Simulation summary

crystal; space group; case; functional; calculated energy gap [eV]
Si3Al5; Cmmm; constrained to the Ga3Al5 lattice; DFT-LDA; 0.00
Mg3BN3; P4/mmm; -; r2SCANh; 1.28